DFT results

When the etch step *RuO3 + *F → RuO3F(g) (the Ru is an adatom, and takes F from the terrace) on Ru(10-10) with a terrace F density of 4.4 per nm² (0.92 nm^2 surface supercell) is calculated with rev-vdW-DF2//r2SCAN+rVV10 (remark: not checked against measurements; its electronic state is in doubt; r2SCAN+rVV10's magnetism here may be an artefact; the open-shell product is less sure), the ΔE_rxn including desorption of the products is 6.16 eV and the product desorption energy is 6.39 eV.
When the reaction Sc(MeCp)3* → Sc(cyclo[C(CH2)CHCHCHCH])(MeCp)2* + H* on Sc/Si-terminated ScSi(010) (axes c < a < b) is calculated with r2SCAN+rVV10//rev-vdW-DF2 (remark: this method puts whole depositions too far uphill; an adsorbed state has a lower form, perhaps behind a barrier; an adsorbate's ring lies on the surface, and has nearly left its metal), the reaction energy relative to isolated adsorbed species, without coadsorbate interactions is -1.12 eV.
When the etch step (*N)(*O)2Si(OH) + H2O(g) → (*N)(*O)Si(OH)2 + *OH (H2O breaking the Si-O back bond, with a neighbouring group of the surface as the proton's relay) on NH2/OH/NH-terminated a-Si2N2O (1.7, 3.4 and 3.4 groups/nm², respectively) (initial d(Si-O) = 1.62, 1.63, 1.63 Å and d(Si-N) = 1.71 Å at the reacting Si, 1.63 Å bond broken, cell area 1.18 nm²) is calculated with rev-vdW-DF2//r2SCAN+rVV10 (remark: not checked against measurements; its edge-sharing tetrahedra may be unusually reactive; one patch of a glass that a learned potential made; one site of one small amorphous model; the surface is metastable, as it has a lower form), the reaction energy ΔE_r (product relative to isolated reactants) is 0.09 eV.
We ran r2SCAN+rVV10 on the reaction B-N + H2S → B-SH + H-N of one molecule with one B-N bond in amorphous sp²-bonded BN (mean over 3 typical bonds) (remark: this method missed its lab check on reaction energies; the glass is a bond-switching model; at some sites the attacked bond doesn't fully break) and found that its energy of reaction from the separated gas molecule and glass, negative when energetically favored is 0.67 eV.